potassium iron disulfide (C2/c, monoclinic); r²SCAN and HSE06; optical dielectric constant 4.51; lattice contribution to the static dielectric constant 3.79; index of refraction 2.12; optical birefringence 0.525; optical reflectivity at photon energies below E_g 0.129; optical polarizability 12.9 Å³ per formula unit
zirconium titanium fluoride ZrTiF6 (R-3m, rhombohedral); r²SCAN+U and HSE06; optical dielectric constant 2.43; lattice contribution to the static dielectric constant 2.59; index of refraction 1.56; optical birefringence 0.015; optical reflectivity at photon energies below E_g 0.048; optical polarizability 10.9 Å³ per formula unit
TiV2O6 (Cm); r²SCAN+U and HSE06; optical dielectric constant 5.50; lattice contribution to the static dielectric constant 24.9; index of refraction 2.34; optical birefringence 0.340; optical reflectivity at photon energies below E_g 0.162; optical polarizability 14.1 Å³ per formula unit
strontium manganese phosphide SrMn2P2 (I4/mmm, tetragonal); r²SCAN and HSE06; optical dielectric constant 10.0; lattice contribution to the static dielectric constant 10.8; index of refraction 3.16; optical birefringence 0.122; optical reflectivity at photon energies below E_g 0.270; optical polarizability 17.7 Å³ per formula unit